First-principles data

triclinic Na₂Co₅O₁₀ [P1̄] | r2SCAN+U+rVV10 | net spin moment 0.00 μB/atom
TcSi23O48 [C2] | r2SCAN meta-GGA | E_f -2.92 eV atom⁻¹
monoclinic Au₅Ga₆Al₆Si [Cm], Hᵢ | r2SCAN meta-GGA | binding energy (BE) of one additional H atom -0.84 eV | ΔV_rel(H_i) 7.6 Å3 | net cell magnetic moment change ΔM for one added H atom 0.00 μ_B
trigonal Rh₅Ge₃ [P3̄m1], (0001)-oriented surface | r2SCAN meta-GGA | surface energy γ 1.39 J m⁻²
monoclinic Sc₂Te₃ [C2/m] | GW (G₀W₀@r2SCAN) | computed VBM–CBM gap 1.07 eV
Ca6BiGe8O24 [C2] | HSE06 hybrid DFT | net spin moment 0.00 μB/atom
orthorhombic Bi₄O₄Se₃ [Amm2] | r2SCAN+rVV10 | volume per atom 19.5 Å3/atom
monoclinic Cs₂ZnSnS₄ [C2] | r2SCAN+rVV10 | E_f -1.09 eV atom⁻¹
2H-VTe₂ | r2SCAN+rVV10 | incompressibility 34 GPa
orthorhombic SiN [Pbca] | DD-r2SCANH | DD-r²SCANH Eg(min. direct) − Eg(fundamental) 0.00 eV
rhombohedral Li₃Mn₃O₈ [R3̄m] | r2SCAN meta-GGA | E_f -2.04 eV atom⁻¹
orthorhombic Li₄BaZn [Pmmm], (010)-oriented surface | RPBE (remark: on the LiBa side of (010), nearest to Li) | RPBE energy barrier for dissociative chemisorption of N₂(g) 0.03 eV
monoclinic Lu₂MgHfO₆ [P2₁/c] | HSE06 hybrid DFT | computed VBM–CBM gap 6.74 eV
CuMgO2 [Cmme] | r2SCAN+U | E_f -1.90 eV atom⁻¹
B7C4N7 [Cc] | r2SCAN meta-GGA | volume per atom 9.3 Å3/atom
WC-type TaC | r2SCAN meta-GGA | net spin moment 0.33 μB/atom
hexagonal NbMoTcS₆ [P6₃/m] | r2SCAN+rVV10 | E_f -1.04 eV atom⁻¹
orthorhombic LiMg₄RhF₁₂ [P2₁2₁2], (010)-oriented surface | r2SCAN meta-GGA | adsorption energy of CO calculated with this run's functional -2.64 eV
cubic LiPt₂Zn [Fm3̄m], (331)-oriented surface | r2SCAN meta-GGA | vacuum work function 4.23 eV
trigonal WO₃ [P3̄c1] | HSE06 hybrid DFT | computed minimum direct energy gap 3.21 eV [experiment: WO3 (P21/c): smallest direct gap 3.5 eV (direct optical gap, photoelectrochemical)]
Cs2TeO4 [Pnma], (102) surface | r2SCAN+rVV10 | surface energy γ 0.32 J m⁻²
monoclinic AgCuZnSiS₄ [Pc], (010)-oriented surface | the study of adsorption in HSE06+D4 (starting from r2SCAN's structures) | CO adsorption energy (HSE06+D4) -0.72 eV
rhombohedral BaAgF₆ [R3̄m] | r2SCAN meta-GGA | volume per atom 14.8 Å3/atom
tetragonal LiMg₂BeGa₃Te₈ [P4̄] | r2SCAN meta-GGA | volume per atom 30.6 Å3/atom